Calculated properties

Calculations on EuNi2Ge2 [I4/mmm] with r2SCAN meta-GGA yield a reflection dip wavelength λ_dip of 520 nm and a reflectivity at the dip of 36 %.
With r2SCAN meta-GGA, we obtain for CaAgSb [P-62m] a reflection dip wavelength λ_dip of 420 nm and a reflectivity at the dip of 48 %.